DFT results

crystal & space group & case & functional & remark & change in unrelaxed cleavage energy per Mn atom with respect to the pristine crystal [eV] & peak cohesive stress in unrelaxed cleavage, approximated by the stress at r2SCAN's peak-stress opening [GPa] & peak traction change Δσ$_{max}$/σ$_{max}$,0 relative to the pure crystal (estimated at the r²SCAN peak opening) [%] \\
\hline
copper & Fm$\bar{3}$m & cleavage fracture on a (111) plane decorated with Mn_Cu substitutional defects, 9.04 Mn atoms/nm² (1 per 2 primitive surface cells), charge-neutral supercell, cleaved between atomic layers 2.06 Å apart & RPBE on rescaled r2SCAN geometries & not checked against measurements & 0.11 & 18.1 & 4.6 \\